[TASK] CuGeSbTe in R3m, no. 160: theoretical energy band gap = 0.00 eV
[DD-RSH-CAM] MnTe in Cmc21, +2.4% biaxial strain in the (100) plane: magnetic moment = 0.00 Bohr magnetons per atom